chalcopyrite ZnGeP2 (I-42d), (110) surface, 3.9 Å film by LDA → electron affinity (EA) 4.65 eV [measured: ZnGeP2 (I-42d): electron affinity 3.58 eV]
SnSi2C3 (Cm), Al substituting for Si (site 1 of 4), 1 in 8 by r2SCAN+D3(BJ) → calculated width of the largest electronic gap close to E_F 1.261 eV, calculated ε(lowest unoccupied) − ε(highest occupied) 0.000 eV
cubic silicon diphosphide, Sb(Si) center, 1 in 8 by LDA → N(E) within ~0.4 eV of E_F 0.135 states/eV per atom
Sc3AlN4(010) slab (C2/m), 4.6 Å film by PBEsol → IP 3.63 eV
fluorite-type cobalt disilicide by PBE → E_f -0.47 eV/atom [measured: formation enthalpy -24.6 kcal/mol (298 K)]
CoNiSi4(100) slab (Pmmn), 7.6 Å film by PBE → mean distance to the closest neighbouring atom 2.321 angstrom, film thickness measured between the outermost atomic centers 5.857 angstrom, minimum distance between any two atoms 2.296 angstrom
Pb3SeTe2(10-10) slab (P-3m1), 15.8 Å film by LDA → electron affinity (EA) 4.29 eV
HgSe (mercury selenide) (P3221), (10-10) face, 12.4 Å film by HSE06@PBE → IP 6.37 eV [measured: HgSe (F-43m): ionisation energy 5.8 eV (photoelectric threshold)]
In2AlN3 (P3m1), Hg(Al) center, 1 in 4 by PBE (remark: doubtful) → net spin magnetic moment per cell 0.921 μB
Be2Zn4S3Se3 (P1) by PBEsol → calculated width of the largest electronic gap close to E_F 2.141 eV, calculated ε(lowest unoccupied) − ε(highest occupied) 2.141 eV
zinc blende indium nitride(110) slab, 10.6 Å film by HSE06 → calculated smallest valence-to-conduction band gap at the same k-point 1.144 eV [measured: bulk InN (zincblende, F-43m): band gap 0.61 eV (direct)]
MnNiTi2O6 (R3) by r2SCAN (remark: not the ground state) → net magnetic moment μ 0.70 μ_B/atom
TiWV2Ge8 (C222) by MACE-MPA-0 (machine-learned potential) → polycrystalline shear wave velocity 3.503 km s⁻¹, elastic Debye temperature θ_D 466.5 K
Zn2SeTe (P3m1), neutral V(Te) center (site 2 of 3), 36-atom cell, from the pure elements by MACE-MPA-0 (machine-learned potential) → formation energy E_f 2.90 eV
Ga2NAs(11-20) slab (R3m), 5.4 Å film by PBEsol → surface formation energy 0.48 J m⁻²
IrPd2NiGe2 (P21/m), (010) surface, 7.5 Å film by r2SCAN → N(E) within ~0.2 eV of E_F 0.452 states/eV per atom
Ti8C5 (R-3m), neutral V(C) center (site 1 of 3), 26-atom cell, Ti-rich by PBEsol → formation energy E_f 0.80 eV
Sr2MgWO6 (I4/m), (100) surface, 5.5 Å film by PBEsol (remark: doubtful: it includes the strain energy of another functional's geometry) → surface formation energy 1.23 J m⁻²
GaS (gallium(II) sulfide) (P63mc) by PBE+D3(BJ) → unit-cell edge length a 3.591 angstrom, lattice constant c 30.82 angstrom
WMo3C4 (P63/mmc) by r2SCAN → N(E) within ~0.4 eV of E_F 0.330 states/eV per atom
Ni3Bi4(001) slab (C2/m), 11.1 Å film by LDA (remark: doubtful: it includes the strain energy of another functional's geometry) → surface formation energy 0.75 J m⁻²
HfZrSnSe5S, freestanding sheet by PBEsol → electron affinity (EA) 5.34 eV
HfRhGe (P-62m) by SCAN → N(E) within ~0.4 eV of E_F 0.529 states/eV per atom
β-Ge3N4 (P63/m), (0001) surface, 4.7 Å film by PBE → electron affinity (EA) 5.71 eV
Ge3Si3N8 (P-6), Sb(Ge) center, 11.1% Sb by HSE06 → calculated width of the largest electronic gap close to E_F 2.402 eV, calculated ε(lowest unoccupied) − ε(highest occupied) 1.039 eV, net spin magnetic moment per cell 1 μB, maximum local spin moment 0.199 μB
CoPtNi, (001)-cut slab, about 13 Å thick ({0001} on the underlying hexagonal axes) by PBEsol → net magnetic moment μ 0.99 μ_B/atom
KTiS2(11-20) slab (R-3m), 3.7 Å film by PBEsol → electron affinity (EA) 3.15 eV
δ′-LiAl3 (Pm-3m), (111) surface, 20.9 Å film by PBE+D3 → E_vac − E_F 4.16 eV
Al3As2Sb (P3m1), (11-20) surface, 6.2 Å film by PET-OMat-S+D3(BJ) (machine-learned potential) → surface formation energy 0.85 J m⁻²
ScAl3N4 (Pm-3m) by PBEsol → E_f -1.42 eV/atom
rock-salt HfC (Fm-3m) by PBE → atomic volume 12.3 Å³/atom
chalcopyrite CuInSe2 (I-42d) by PBEsol+D3(BJ) (remark: doubtful: it includes the strain energy of another functional's geometry) → E_f -0.33 eV/atom [measured: formation enthalpy -200 kJ/mol]